{"compound": "ferroelectric orthorhombic hafnium dioxide", "system": "N_O-V_O pair, charge 0, spin 1/2, on the O site with 3 Hf at a mean 2.10 Å and the O site with 4 Hf at a mean 2.18 Å, about C1 symmetry, nucleus: Hf with 5 O at 2.03 to 2.24 Å and 1 N at 2.07 Å, 3.94 Å from the atom with the most spin", "method": "DD-PBE0 on HSE06 geometries", "remark": "hardly checked against measurements for such a metal; the electron may be partly the host's own; the orbital term is left out, and may be large; the isotropic part lacks core polarization", "isotropic ¹⁷⁷Hf hyperfine coupling a [MHz]": 30.7, "axial ¹⁷⁷Hf hyperfine coupling b (A∥ = a + 2b) [MHz]": 5.86}